{"compound": "Zn₆TiSrGe₃", "space_group": "P-6", "method": "DFT-PBEsol", "DOS within ~0.4 eV of EF [states/eV per atom]": 0.355}
{"compound": "Ni₂Pt₃Fe", "space_group": "P2/m", "method": "WC", "DOS within ~0.4 eV of EF [states/eV per atom]": 1.218, "spin polarization near the Fermi level [%]": -30.10, "largest atomic spin magnetic moment [Bohr magnetons]": 2.936}
{"compound": "ordered TaW₀.₅Mo₀.₅Si₄", "space_group": "Cmm2", "system": "under biaxial strain of -3% in the (100) plane", "method": "revPBE", "DOS within ~0.4 eV of EF [states/eV per atom]": 0.223}
{"compound": "As₂YB₃N₆", "space_group": "P3m1", "system": "under an applied pressure of 8 GPa", "method": "DFT (LDA)", "DOS within ~0.4 eV of EF [states/eV per atom]": 0.242}